DFT results

With r²SCAN+rVV10, we obtain for H-terminated 4H-SiC(0001) (one H per top Si) with 3.1 H per nm² replaced by Cl (0.98 nm² cell) (remark: from a provisional projection; on the hexagonally stacked one of this polytype's two terraces) an initial-state average ICOHP of the back bonds to C left unbroken, for surface Si that gains 1 added Cl neighbours of -7.02 eV and an avg. ICOHP (Si–C back bonds, intact), after modification, surface Si bound to 1 added Cl of -7.20 eV.